the reaction Mo(PhMe)* → Mo* + PhMe* on Mo(110) was studied in harmonic transition-state theory on optB88-vdW//rev-vdW-DF2 (remark: the same calculation in rev-vdW-DF2 missed its lab check on barriers; an adsorbate's ring lies on the surface, and has nearly left its metal), where its log10 of the forward rate constant in s⁻¹ at 200 °C equals 9.5, its log10 of the forward rate constant in s⁻¹ at 300 °C equals 10.2 and its log10 of the forward rate constant in s⁻¹ at 400 °C equals 10.6.
COOH(a) → CO₂(a) + H(a) on the Rh(100) facet was studied in harmonic transition-state theory on r²SCAN+rVV10//rev-vdW-DF2 (remark: the same calculation in rev-vdW-DF2 missed its lab check on barriers), where its log10 of the forward rate constant in s⁻¹ at 200 °C equals 3.1, its log10 of the forward rate constant in s⁻¹ at 300 °C equals 5.0, its log10 of the forward rate constant in s⁻¹ at 400 °C equals 6.3 and its log10 of the reverse rate coefficient in s⁻¹ per surface site at 300 °C, for unit coverages of the reacting species equals 3.7.